Computed values

Q: What does RPBE give for a 2D form of WSSe (space group R3m) (2-layer slab)?
A: The hole mass (harmonic mean over directions) is 1.003 m_e.